Simulation summary

At the rev-vdW-DF2 level, aluminum adatom on the (211) surface of rhodium (remark: this method missed its lab check) shows an E_form relative to bulk Al of -2.13 eV.

At the r2SCAN level, an In atom (neighbours O at 2.06, 2.06, 2.07 and 2.07 Å; nearest metal Ga at 3.18 Å; 4.78 Å from the defect) at an O vacancy (charge +1; the missing O was bonded to 1 In, 1 Ga and 1 Zn; nearest metals Ga at 1.9 Å, Zn at 2.3 Å, In at 2.6 Å, Zn at 3.0 Å and In at 3.5 Å) in non-crystalline In–Ga–Zn oxide with [In]:[Ga]:[Zn] = 4:2:3 (remark: not checked against measurements; a learned potential made the glass; it may ionize in a larger cell; this method's Ga and In couplings were 30 to 70% too small in two measured radicals; the isotropic part lacks core polarization; this form is never the stable one in HSE06) shows an isotropic hyperfine interaction with the indium-115 nucleus of 152 MHz, a principal ¹¹⁵In hyperfine coupling constant of least magnitude of 151 MHz, a middle eigenvalue of the In-115 hyperfine matrix (ordered by magnitude) of 151 MHz and a largest-magnitude principal value of the ¹¹⁵In hyperfine tensor of 155 MHz.

At the harmonic transition-state theory on RPBE//rev-vdW-DF2 level, the conversion of SiH₂N(C(CH₃)(NCH(CH₃)₂))(CH(CH₃)₂) adsorbed on Co(0001) into surface-bound SiHN(C(CH₃)(NCH(CH₃)₂))(CH(CH₃)₂) and one hydrogen adatom (remark: the barrier may be far too high, as the path may not begin at the reactant's lowest pose) shows a log10(k1/s⁻¹), forward step, T = 200 °C of 0.9, a log10(k1/s⁻¹), forward step, T = 300 °C of 2.9, a log10(k1/s⁻¹), forward step, T = 400 °C of 4.4 and a lg(k_rev/s⁻¹) at 300 °C, site-normalised, unit coverages of -2.5.

According to PBEsol ΔSCF on r²SCAN+rVV10 geometries, a C atom (in C4H10AlO; bonded to H, O and 2 C) of reacted AlMe2(OiPr) (split into C4H10AlClO (with Cl from the slab, with no bond to the surface) and CH3 (on Si)) on dimerized Si(100) (2×1) with a monolayer of Cl, one on each dimer atom (coverage 0.85 per nm²) (remark: not checked against measurements; other products may be lower) has a C 1s binding energy shift relative to C bonded to H, O and 2 C in gas-phase AlMe2(OiPr) of -0.78 eV.